## Σ5 (210)[001] symmetric tilt GB in CsCl-type NiAl with Si on Al sites, 1.36 at/nm² of solute
r2SCAN results
remark: not checked against measurements
ΔE_seg, most stable site, referenced to the like site in bulk NiAl (negative for binding): -0.28 eV